Relaxed structures from a DFT study of these cases:
- atomic N on the W(100) surface; 1.2 N atoms/nm²
- subsurface interstitial N under the W(100) surface; 1.2 N atoms/nm²
- inward diffusion of N at the W(100) surface; 1.2 N atoms/nm²
- outward diffusion of N at the W(100) surface; 1.2 N atoms/nm²
- the transition state for diffusion of N into the W(100) surface; 1.2 N atoms/nm²

They can include metastable forms, forms that only their symmetry keeps from distorting, and reference structures, such as a clean host or a free molecule. Many lattices were held, and may come from another functional. Learned potentials proposed many of the starting structures, and made any amorphous part.

A slab (1 N and 56 W atoms), relaxed in rev-vdW-DF2 with the first 16 atoms held:
57
Lattice="8.9724 0 0 0 8.9724 0 0 0 23" pbc="T T F"
W 2.243 0 5.5
W 6.729 0 5.5
W 0 2.243 5.5
W 4.486 2.243 5.5
W 2.243 4.486 5.5
W 6.729 4.486 5.5
W 0 6.729 5.5
W 4.486 6.729 5.5
W 0 0 7.086
W 4.486 0 7.086
W 2.243 2.243 7.086
W 6.729 2.243 7.086
W 0 4.486 7.086
W 4.486 4.486 7.086
W 2.243 6.729 7.086
W 6.729 6.729 7.086
W 2.247 0 8.657
W 6.728 0 8.66
W 0 2.241 8.66
W 4.486 2.24 8.658
W 2.245 4.486 8.66
W 6.726 4.486 8.661
W 0 6.732 8.66
W 4.486 6.732 8.659
W 0.001 0 10.245
W 4.485 4.486 10.245
W 8.97 4.486 10.235
W 4.489 0 10.267
W 2.246 2.239 10.254
W 6.725 2.239 10.254
W 2.246 6.733 10.254
W 6.725 6.734 10.254
W 2.262 0 11.809
W 6.725 0 11.822
W 4.483 2.231 11.814
W 8.97 2.219 11.805
W 2.265 4.486 11.805
W 6.702 4.486 11.804
W 4.483 6.74 11.815
W 8.97 6.753 11.804
W 8.969 4.486 13.267
W 0.023 0 13.43
W 4.483 4.484 13.432
W 4.491 0 13.518
W 2.247 2.236 13.456
W 6.715 2.233 13.454
W 2.247 6.737 13.456
W 6.714 6.74 13.454
W 2.203 0.002 14.853
W 6.919 0.003 14.876
W 4.457 2.35 14.861
W 8.93 2.38 14.893
W 2.091 4.489 14.894
W 6.867 4.489 14.888
W 4.456 6.611 14.862
W 8.931 6.593 14.892
N 8.968 4.487 15.453

A slab (1 N and 56 W atoms), relaxed in rev-vdW-DF2 with the first 16 atoms held:
57
Lattice="8.9724 0 0 0 8.9724 0 0 0 23" pbc="T T F"
W 2.243 0 5.5
W 6.729 0 5.5
W 0 2.243 5.5
W 4.486 2.243 5.5
W 2.243 4.486 5.5
W 6.729 4.486 5.5
W 0 6.729 5.5
W 4.486 6.729 5.5
W 0 0 7.086
W 4.486 0 7.086
W 2.243 2.243 7.086
W 6.729 2.243 7.086
W 0 4.486 7.086
W 4.486 4.486 7.086
W 2.243 6.729 7.086
W 6.729 6.729 7.086
W 0.039 2.255 8.644
W 6.742 4.529 8.642
W 4.474 6.686 8.642
W 2.204 8.961 8.644
W 6.718 0.013 8.68
W 4.498 2.23 8.68
W 2.257 4.472 8.667
W 8.958 6.743 8.667
W 0.001 0.013 10.27
N 5.608 1.122 10.273
W 2.242 2.23 10.27
W 6.958 2.484 10.271
W 0.046 4.529 10.27
W 4.498 4.482 10.268
W 2.197 6.687 10.27
W 6.717 6.734 10.268
W 4.257 8.732 10.271
W 6.727 0.026 11.836
W 4.489 2.217 11.836
W 0.031 2.259 11.886
W 2.275 4.465 11.859
W 6.762 4.541 11.883
W 4.453 6.675 11.883
W 8.941 6.751 11.859
W 2.211 8.957 11.886
W 0.026 0.008 13.472
W 2.216 2.236 13.472
W 6.704 2.263 13.456
W 0.054 4.501 13.468
W 4.533 4.468 13.464
W 2.189 6.715 13.468
W 6.683 6.748 13.464
W 4.511 8.954 13.456
W 6.951 0.02 14.912
W 4.265 2.224 14.912
W 8.714 2.258 14.943
W 2.505 4.467 14.938
W 6.994 4.496 14.94
W 4.222 6.72 14.94
W 8.71 6.749 14.938
W 2.501 8.957 14.943

A slab (1 N and 56 W atoms), relaxed in rev-vdW-DF2 with the first 16 atoms held:
57
Lattice="8.9724 0 0 0 8.9724 0 0 0 23" pbc="T T F"
W 2.243 0 5.5
W 6.729 0 5.5
W 0 2.243 5.5
W 4.486 2.243 5.5
W 2.243 4.486 5.5
W 6.729 4.486 5.5
W 0 6.729 5.5
W 4.486 6.729 5.5
W 0 0 7.086
W 4.486 0 7.086
W 2.243 2.243 7.086
W 6.729 2.243 7.086
W 0 4.486 7.086
W 4.486 4.486 7.086
W 2.243 6.729 7.086
W 6.729 6.729 7.086
W 6.733 4.486 8.406
W 2.242 0 8.69
W 6.732 0 8.694
W 0.003 2.238 8.678
W 4.48 2.237 8.677
W 2.243 4.486 8.69
W 0.003 6.734 8.678
W 4.48 6.736 8.677
W 4.494 0 10.289
W 8.963 0 10.284
W 2.24 2.251 10.283
W 6.721 2.269 10.308
W 4.518 4.486 10.304
N 6.724 4.486 10.344
W 8.945 4.486 10.302
W 2.24 6.721 10.283
W 6.721 6.703 10.308
W 2.252 0 11.859
W 6.74 0 11.887
W 4.464 2.238 11.905
W 8.953 2.238 11.909
W 2.265 4.486 11.869
W 4.464 6.735 11.905
W 8.953 6.734 11.91
W 6.771 4.486 12.282
W 0.04 0 13.477
W 4.506 0 13.483
W 2.206 2.236 13.473
W 0.128 4.486 13.549
W 4.479 4.486 13.538
W 2.206 6.736 13.473
W 6.675 2.199 13.568
W 6.675 6.774 13.568
W 2.468 0 14.956
W 7.025 0 15.013
W 4.197 2.219 14.993
W 8.752 2.217 15.004
W 2.461 4.486 14.987
W 4.197 6.754 14.993
W 8.752 6.755 15.004
W 7.108 4.486 15.065

A slab (1 N and 56 W atoms), relaxed in rev-vdW-DF2 with the first 16 atoms held:
57
Lattice="8.9724 0 0 0 8.9724 0 0 0 23" pbc="T T F"
W 2.243 0 5.5
W 6.729 0 5.5
W 0 2.243 5.5
W 4.486 2.243 5.5
W 2.243 4.486 5.5
W 6.729 4.486 5.5
W 0 6.729 5.5
W 4.486 6.729 5.5
W 0 0 7.086
W 4.486 0 7.086
W 2.243 2.243 7.086
W 6.729 2.243 7.086
W 0 4.486 7.086
W 4.486 4.486 7.086
W 2.243 6.729 7.086
W 6.729 6.729 7.086
W 2.287 0.011 8.643
W 0.01 2.283 8.644
W 6.719 4.446 8.644
W 4.443 6.719 8.643
W 4.498 2.23 8.667
W 2.231 4.499 8.667
W 8.958 6.742 8.68
W 6.743 8.96 8.68
W 0.239 0.231 10.272
W 6.739 2.242 10.269
W 2.285 2.287 10.269
W 4.444 4.442 10.269
W 8.962 4.488 10.269
W 6.49 6.499 10.271
W 2.237 6.741 10.269
N 7.851 7.851 10.271
W 4.492 8.961 10.269
W 8.931 6.745 11.846
W 6.77 8.957 11.846
W 2.307 0.01 11.884
W 4.487 2.228 11.86
W 8.968 2.289 11.883
W 6.733 4.441 11.883
W 2.242 4.502 11.86
W 4.422 6.719 11.884
W 0.062 0.025 13.458
W 4.546 0 13.471
W 6.686 2.229 13.467
W 2.22 2.259 13.465
W 0.042 4.5 13.468
W 4.509 4.47 13.465
W 2.183 6.73 13.47
W 6.667 6.705 13.459
W 2.502 0.01 14.936
W 8.717 2.251 14.937
W 2.492 4.486 14.95
W 6.984 4.48 14.938
W 4.226 6.719 14.937
W 8.716 6.741 14.91
W 6.986 8.961 14.91
W 4.235 2.244 14.95

A slab (1 N and 56 W atoms), relaxed in rev-vdW-DF2 with the first 16 atoms held:
57
Lattice="8.9724 0 0 0 8.9724 0 0 0 23" pbc="T T F"
W 2.243 0 5.5
W 6.729 0 5.5
W 0 2.243 5.5
W 4.486 2.243 5.5
W 2.243 4.486 5.5
W 6.729 4.486 5.5
W 0 6.729 5.5
W 4.486 6.729 5.5
W 0 0 7.086
W 4.486 0 7.086
W 2.243 2.243 7.086
W 6.729 2.243 7.086
W 0 4.486 7.086
W 4.486 4.486 7.086
W 2.243 6.729 7.086
W 6.729 6.729 7.086
W 2.244 0.001 8.658
W 6.727 0.001 8.66
W 4.487 2.244 8.665
W 8.969 2.245 8.651
W 2.246 4.485 8.651
W 6.728 4.486 8.665
W 4.488 6.729 8.66
W 8.971 6.729 8.658
W 4.488 0.001 10.249
W 8.967 0.003 10.235
W 2.243 2.242 10.249
W -0.001 4.487 10.249
W 2.248 6.726 10.236
W 6.727 6.729 10.249
W 6.724 2.247 10.276
W 4.491 4.483 10.276
W 6.737 0.017 11.805
W 8.957 2.245 11.776
W 4.484 2.26 11.842
W 2.258 4.485 11.775
W 6.732 4.469 11.842
W 0.008 6.735 11.813
W 4.478 6.713 11.805
W 2.236 8.967 11.813
W 4.501 0.023 13.383
W 8.955 0.041 13.392
W 2.212 2.258 13.411
W 0.028 4.472 13.413
W 2.261 6.688 13.393
W 6.714 6.709 13.382
W 6.736 2.239 13.548
W 4.479 4.491 13.548
W 0.061 2.234 14.835
W 2.181 4.494 14.835
W 0.049 6.952 14.935
W 4.449 7.013 14.904
W 6.768 8.692 14.903
W 2.198 8.751 14.936
W 4.2 2.001 14.989
N 5.61 3.362 15.045
W 7.01 4.733 14.99

A slab (1 N and 56 W atoms), relaxed in rev-vdW-DF2 with the first 16 atoms held:
57
Lattice="8.9724 0 0 0 8.9724 0 0 0 23" pbc="T T F"
W 2.243 0 5.5
W 6.729 0 5.5
W 0 2.243 5.5
W 4.486 2.243 5.5
W 2.243 4.486 5.5
W 6.729 4.486 5.5
W 0 6.729 5.5
W 4.486 6.729 5.5
W 0 0 7.086
W 4.486 0 7.086
W 2.243 2.243 7.086
W 6.729 2.243 7.086
W 0 4.486 7.086
W 4.486 4.486 7.086
W 2.243 6.729 7.086
W 6.729 6.729 7.086
W 6.743 0.003 8.657
W 4.473 2.24 8.657
W 8.954 2.256 8.658
W 2.239 4.475 8.658
W 6.722 4.495 8.659
W 0.004 6.741 8.658
W 4.493 6.72 8.658
W 2.262 8.959 8.658
W 6.685 2.256 10.24
W 8.961 4.522 10.243
W 2.255 6.693 10.243
W 4.531 8.96 10.239
W 0.025 0.022 10.268
W 2.219 2.221 10.267
W 4.474 4.472 10.258
W 6.742 6.744 10.258
W 6.756 0.017 11.847
N 1.122 1.122 11.755
W 4.46 2.226 11.847
W 2.24 4.48 11.844
W 6.698 4.535 11.839
W 0.003 6.736 11.844
W 4.517 6.681 11.839
W 8.713 2.472 11.886
W 2.503 8.744 11.886
W 0.057 0.034 13.431
W 2.186 2.21 13.431
W 6.618 2.278 13.496
W 4.508 4.481 13.45
W 0.02 4.553 13.49
W 2.223 6.662 13.49
W 6.707 6.734 13.45
W 4.598 8.937 13.496
W 7.028 0.009 14.932
W 4.187 2.234 14.932
W 8.697 2.336 14.921
W 2.46 4.364 14.93
W 6.941 4.532 14.942
W 4.275 6.683 14.942
W 8.756 6.851 14.93
W 2.519 8.88 14.921

A slab (1 N and 56 W atoms), relaxed in rev-vdW-DF2 with the first 16 atoms held:
57
Lattice="8.9724 0 0 0 8.9724 0 0 0 23" pbc="T T F"
W 2.243 0 5.5
W 6.729 0 5.5
W 0 2.243 5.5
W 4.486 2.243 5.5
W 2.243 4.486 5.5
W 6.729 4.486 5.5
W 0 6.729 5.5
W 4.486 6.729 5.5
W 0 0 7.086
W 4.486 0 7.086
W 2.243 2.243 7.086
W 6.729 2.243 7.086
W 0 4.486 7.086
W 4.486 4.486 7.086
W 2.243 6.729 7.086
W 6.729 6.729 7.086
W 2.241 0.002 8.665
W 6.731 0.002 8.656
W 0.002 2.241 8.665
W 4.485 2.242 8.657
W 2.242 4.484 8.655
W 6.731 4.485 8.657
W 0.001 6.731 8.655
W 4.485 6.731 8.657
W 4.485 0.002 10.249
W 6.73 2.241 10.249
W 0.001 4.485 10.249
W 4.482 4.482 10.234
W 2.242 6.731 10.249
W 6.733 6.734 10.234
W 0.004 0.004 10.278
W 2.239 2.239 10.278
W 2.229 0.011 11.842
W 0.014 2.232 11.842
W 4.469 2.248 11.793
W 2.246 4.469 11.787
W 6.722 4.494 11.811
W 4.494 6.721 11.811
W 8.969 6.746 11.787
W 6.747 8.968 11.792
W 4.48 0.016 13.387
W 6.738 2.227 13.388
W 0.015 4.489 13.392
W 4.455 4.458 13.393
W 2.228 6.728 13.395
W 6.76 6.757 13.393
W 2.252 2.254 13.565
W 8.964 8.962 13.565
W 4.713 2.266 14.873
W 6.564 4.623 14.939
W 2.262 4.673 14.859
W 8.952 6.542 14.859
W 4.652 6.59 14.939
W 6.504 8.95 14.873
N 1.121 1.121 15.039
W 8.707 2.516 14.991
W 2.512 8.703 14.991

A slab (1 N and 56 W atoms), relaxed in rev-vdW-DF2 with the first 16 atoms held:
57
Lattice="8.9724 0 0 0 8.9724 0 0 0 23" pbc="T T F"
W 2.243 0 5.5
W 6.729 0 5.5
W 0 2.243 5.5
W 4.486 2.243 5.5
W 2.243 4.486 5.5
W 6.729 4.486 5.5
W 0 6.729 5.5
W 4.486 6.729 5.5
W 0 0 7.086
W 4.486 0 7.086
W 2.243 2.243 7.086
W 6.729 2.243 7.086
W 0 4.486 7.086
W 4.486 4.486 7.086
W 2.243 6.729 7.086
W 6.729 6.729 7.086
W 2.263 0 8.662
W 6.708 0 8.658
W 4.486 2.244 8.674
W 0 2.263 8.659
W 2.246 4.486 8.675
W 6.73 4.486 8.671
W -0.001 6.71 8.658
W 4.486 6.728 8.673
W -0.001 0 10.072
W 4.486 0 10.278
W 2.241 2.24 10.273
W 6.731 2.242 10.275
W 0.003 4.486 10.277
W 4.49 4.487 10.267
W 2.241 6.732 10.273
W 6.73 6.73 10.275
W 4.486 2.242 11.841
W 2.253 4.486 11.842
W 6.743 4.486 11.836
W 4.486 6.73 11.841
W 2.191 -0.001 11.875
W 6.776 0 11.865
W 8.959 2.199 11.865
W 8.959 6.773 11.864
N 0 0.001 12.093
W 4.503 0 13.396
W 0.008 4.487 13.405
W 2.21 2.248 13.497
W 6.728 2.226 13.529
W 4.528 4.487 13.457
W 2.208 6.723 13.5
W 6.728 6.746 13.53
W 0.008 0.001 14.084
W 4.311 2.222 14.918
W 2.439 4.479 14.92
W 6.836 4.48 14.895
W 4.312 6.755 14.918
W 6.549 -0.001 14.965
W 8.95 2.46 14.97
W 8.945 6.519 14.969
W 2.533 8.97 14.982
